Crystal, Symmetry, Case, Method, Remark, Result
tetragonal PuPt2Si2, P4/nmm, "(100)-oriented surface, 8.4 Å film", LDA, not the ground state; doubtful: it includes the strain energy of another functional's geometry, surface energy per unit area 1.61 J/m2
trigonal FeCo3Pd2, P-3m1, "(10-10)-oriented surface, 9.1 Å film", MACE-MPA-0 (machine-learned potential), -, surface energy per unit area 1.76 J/m2
Ag2SiAs2, I-42d, "(110) surface, 12.0 Å film", PBEsol, -, electron affinity (EA) 4.11 eV
cubic MgGa3, Pm-3m, "neutral vacancy on the magnesium sublattice (VMg), 32-atom cell", r²SCAN, doubtful, electronic density of states near the Fermi level (within about 0.4 eV) 0.393 states/eV per atom
hexagonal Mn2ZnC, P63/mmc, "(10-10)-oriented surface, 4.9 Å film", r²SCAN, -, surface energy per unit area 1.94 J/m2
orthorhombic BeZn4Se3Te2, Imm2, "aluminum-on-zinc substitution (AlZn) (site 2 of 4), 1 in 12", MACE-MPA-0 (machine-learned potential), -, energy of substitution 0.27 eV
tetragonal Ta4FeP, P4/mcc, "neutral phosphorus antisite on the iron site (PFe), 24-atom cell", PBEsol+DMFT, -, maximum PM-phase persistent d-shell moment 0.217 μ_B; highest instantaneous on-site magnetic moment of the d electrons 1.735 μ_B
LiNbO2, P63/mmc, "Au substituting for Nb, 1 in 8", HSE06, doubtful, computed maximum gap around the Fermi energy 0.643 eV
MoMn2B4, Immm, "neutral B vacancy (3-fold site), 35-atom cell, from the pure elements", PBEsol, -, E_form 0.83 eV
hexagonal LiF2H, P63/mmc, "neutral vacancy on the hydrogen sublattice (VH), 32-atom cell", HSE06, -, computed maximum gap around the Fermi energy 5.998 eV; computed ε(lowest unoccupied) − ε(highest occupied) 4.276 eV; net μ_spin per cell 1 μ_B; maximum atom-resolved spin moment 0.460 μ_B
BaPdAgSb2, P4/nmm, "neutral Ba vacancy, 30-atom cell, from the pure elements", r²SCAN+SOC, doubtful: it includes the strain energy of another functional's geometry, E_form 4.30 eV
cubic Rb2PdH6, Fm-3m, "neutral vacancy on the hydrogen sublattice (VH), 36-atom cell", PBEsol, -, net μ_spin per cell 1 μ_B; maximum atom-resolved spin moment 0.169 μ_B
tetragonal Sn2Si3, I-4m2, "germanium-on-tin substitution (GeSn) (site 2 of 3), 1 in 12", r²SCAN, -, computed maximum gap around the Fermi energy 0.245 eV; computed ε(lowest unoccupied) − ε(highest occupied) 0.245 eV
Mg3Pd4Al2, P-3m1, "Ni substituting for Pd (8-fold site), 1 in 16", r²SCAN, -, a 4.358 Å; c-axis lattice parameter 8.357 Å; average distance from the dopant site to its 8 nearest neighbors 2.606 Å; ΔV/V (per-atom volumes) -0.757 %
rhombohedral BaPdAg2, R-3m, -, PBEsol, -, atomic volume 25.2 Å³ per atom
cubic antiperovskite Ca3GeO, Pm-3m, "Sc substituting for Ca, 1 in 24", rSCAN, doubtful: it includes the strain energy of another functional's geometry, energy of substitution 0.55 eV
tetragonal Pd6NiAg, P4/mmm, "neutral vacancy on the palladium sublattice (VPd) (next to 4 Ag and 8 Pd), 32-atom cell, from the pure elements", HSE06, doubtful: it includes the strain energy of another functional's geometry, E_form 0.38 eV
TaNb3Ir2Al6, P3m1, -, BEEF-vdW, -, electronic density of states near the Fermi level (within about 0.4 eV) 0.561 states/eV per atom; alloy formation enthalpy from the P63/mmc parent compounds Ta2IrAl3 and Nb2IrAl3 1.040 meV per atom
CaZrV2O8, I-4m2, "(100) surface, 7.0 Å film", HSE06, -, mean distance to the closest neighbouring atom 1.778 Å; slab thickness d between the centres of the outermost atoms 6.242 Å; minimum interatomic distance 1.603 Å
tetragonal YRhPO, P4/nmm, -, r²SCAN, -, atomic volume 15.5 Å³ per atom
orthorhombic Fe3InSnPb, Amm2, -, r²SCAN+rVV10, -, magnetization M 1.19 μ_B/atom
trigonal SrMgPt2Si2, P-3m1, -, PET-OMAD-S (machine-learned potential), -, lowest q = 0 optical phonon frequency ν_opt (minus sign if imaginary) 79.02 cm⁻¹
trigonal TiTaW2, P-3m1, -, MS-PBEl, -, electronic density of states near the Fermi level (within about 0.4 eV) 1.014 states/eV per atom
CaNi2Cu4, I4/mmm, "Al substituting for Ni, 1 in 8", WC, -, electronic density of states near the Fermi level (within about 0.4 eV) 0.550 states/eV per atom